According to CCSD(T)//ωB97X-D3(BJ), gaseous Pd(allyl)(OH) (name: (allyl)(hydroxo)palladium) (remark: not checked against measurements) has an IE_v of 8.69 eV, an adiabatic ionization energy (AIE) of 8.47 eV, a vertical electron affinity EA_v of 0.42 eV, an adiabatic electron affinity of 0.90 eV and a VDE (anion) of 1.21 eV.

According to r2SCAN-D4//ωB97X-D3(BJ), gaseous PO(OMe)2 (name: dimethoxooxophosphorus) (remark: not checked against measurements) has an IE_v of 8.71 eV, an adiabatic ionization energy (AIE) of 7.42 eV, a vertical electron affinity EA_v of 0.95 eV, an adiabatic electron affinity of 2.02 eV and a VDE (anion) of 2.94 eV.

According to CCSD(T)//ωB97X-D3(BJ), gaseous RuF(CO)2 (name: dicarbonylfluororuthenium) (remark: not checked against measurements) has an IE_v of 9.92 eV, a vertical electron affinity EA_v of 2.53 eV, an adiabatic electron affinity of 2.77 eV and a VDE (anion) of 2.91 eV.

According to r2SCAN-D4//ωB97X-D3(BJ), gaseous Nb(O)H (name: hydridooxoniobium) (remark: not checked against measurements) has an IE_v of 7.74 eV, an adiabatic ionization energy (AIE) of 7.69 eV and a vertical electron affinity EA_v of 0.88 eV.

According to B2GP-PLYP-D3(BJ)//ωB97X-D3(BJ), gaseous InH3(OH2) (name: aquatrihydridoindium) (remark: not checked against measurements) has an IE_v of 9.85 eV, an IE_ad (cation made up of loosely associated fragments) of 8.68 eV, an adiabatic electron affinity (anion is a weakly bound complex of fragments) of 0.43 eV and a vertical detachment energy (VDE) of the anion as a loosely bound fragment complex of 1.61 eV.

According to B2GP-PLYP-D3(BJ)//ωB97X-D3(BJ), gaseous FeCp(SiH3)(CO) (name: carbonyl(cyclopentadienyl)(silyl)iron) (remark: not checked against measurements; spin-contaminated; an electronic state is unsure) has an IE_v of 8.26 eV.

At the B2GP-PLYP-D3(BJ)//ωB97X-D3(BJ) level, gaseous ZnH(OSiMe3) (name: hydrido(trimethylsiloxo)zinc) (remark: not checked against measurements) shows an IE_v of 9.91 eV, an adiabatic ionization energy (AIE) of 8.84 eV, an adiabatic electron affinity of -0.04 eV and a VDE (anion) of 1.22 eV.

According to CCSD(T)//ωB97X-D3(BJ), gaseous ReMe (name: methylrhenium) has an IE_v of 7.09 eV.

At the ωB97M-V//ωB97X-D3(BJ) level, gaseous ZnEt2(OMe2) (name: (dimethyl ether)diethylzinc) (remark: not checked against measurements) shows an IE_v of 8.15 eV and an adiabatic ionization energy (AIE) of 7.38 eV.

According to ωB97M-V//ωB97X-D3(BJ), gaseous TaCl2(OH) (name: dichloro(hydroxo)tantalum) (remark: not checked against measurements; a ground state's spin is unsure; spin-contaminated) has an IE_v of 7.37 eV, an adiabatic ionization energy (AIE) of 7.26 eV, a vertical electron affinity EA_v of 0.55 eV and an adiabatic electron affinity of 0.88 eV.

According to B2GP-PLYP-D3(BJ)//ωB97X-D3(BJ), gaseous ZrCpF2 (name: (cyclopentadienyl)difluorozirconium) (remark: not checked against measurements) has an IE_v of 6.84 eV, an adiabatic ionization energy (AIE) of 6.78 eV, a vertical electron affinity EA_v of 0.39 eV, an adiabatic electron affinity of 0.49 eV and a VDE (anion) of 0.54 eV.

At the r2SCAN-D4//ωB97X-D3(BJ) level, gaseous GaCl2(NHtBu) (name: (tert-butylamido)dichlorogallium) (remark: this method's mean absolute error is over its lab check's limit) shows an IE_v of 8.86 eV.

According to r2SCAN-D4//ωB97X-D3(BJ), gaseous CoCl2(SMe2) (name: dichloro(dimethyl sulfide)cobalt) (remark: not checked against measurements) has an IE_v of 8.48 eV, a vertical electron affinity EA_v of 1.73 eV, an adiabatic electron affinity of 1.83 eV and a VDE (anion) of 2.00 eV.

According to B2GP-PLYP-D3(BJ)//ωB97X-D3(BJ), gaseous ZrCpF3 (name: (cyclopentadienyl)trifluorozirconium) (remark: not checked against measurements) has an IE_v of 9.87 eV, an adiabatic ionization energy (AIE) of 9.31 eV, an adiabatic electron affinity of 0.13 eV and a VDE (anion) of 1.03 eV.

At the PBE0-D3(BJ)//ωB97X-D3(BJ) level, gaseous c-C4H3F5 (name: 1,1,2,2,3-pentafluorocyclobutane) shows an IE_v of 11.55 eV and an adiabatic ionization energy (AIE) of 10.26 eV.

According to B2GP-PLYP-D3(BJ)//ωB97X-D3(BJ), gaseous GeCl2 (name: germanium dichloride) has an IE_v of 10.43 eV.

According to ωB97M-V//ωB97X-D3(BJ), gaseous CH2ClI (name: chloroiodomethane) has an IE_v of 9.66 eV and an adiabatic ionization energy (AIE) of 9.66 eV.

At the B2GP-PLYP-D3(BJ)//ωB97X-D3(BJ) level, gaseous MoCl4(NCMe) (name: (acetonitrile)tetrachloromolybdenum) (remark: not checked against measurements) shows an IE_v of 7.94 eV, an adiabatic ionization energy (AIE) of 7.87 eV, a vertical electron affinity EA_v of 1.54 eV, an adiabatic electron affinity of 2.33 eV and a VDE (anion) of 3.01 eV.

At the B2GP-PLYP-D3(BJ)//ωB97X-D3(BJ) level, gaseous Ti(NH2)3(NMe2) (name: triamido(dimethylamido)titanium) (remark: not checked against measurements) shows an IE_v of 8.16 eV, an adiabatic ionization energy (AIE) of 7.17 eV, an adiabatic electron affinity of 0.07 eV and a VDE (anion) of 0.60 eV.

At the ωB97M-V//ωB97X-D3(BJ) level, gaseous Co(CO)4 (name: tetracarbonylcobalt) shows an IE_v of 7.90 eV.

At the r2SCAN-D4//ωB97X-D3(BJ) level, gaseous Ru(MeCp)(NH2) (name: amido(methylcyclopentadienyl)ruthenium) (remark: not checked against measurements) shows an IE_v of 6.82 eV, an adiabatic ionization energy (AIE) of 6.67 eV, an adiabatic electron affinity of 0.32 eV and a VDE (anion) of 0.46 eV.

According to r2SCAN-D4//ωB97X-D3(BJ), gaseous InFBr2 (name: dibromofluoroindium) (remark: not checked against measurements) has an IE_v of 10.66 eV, an adiabatic ionization energy (AIE) of 10.43 eV, a vertical electron affinity EA_v of 1.31 eV, an adiabatic electron affinity of 2.53 eV and a VDE (anion) of 3.40 eV.

At the ωB97M-V//ωB97X-D3(BJ) level, gaseous Ru(CO)2(PMe3) (name: dicarbonyl(trimethylphosphine)ruthenium) (remark: not checked against measurements) shows an IE_v of 6.33 eV, an adiabatic ionization energy (AIE) of 6.08 eV, a vertical electron affinity EA_v of 0.61 eV, an adiabatic electron affinity of 0.89 eV and a VDE (anion) of 1.22 eV.

According to r2SCAN-D4//ωB97X-D3(BJ), gaseous PtOCl2 (name: dichlorooxoplatinum) (remark: not checked against measurements; a ground state's spin is unsure; lacks the spin-orbit correction) has an IE_v of 10.15 eV.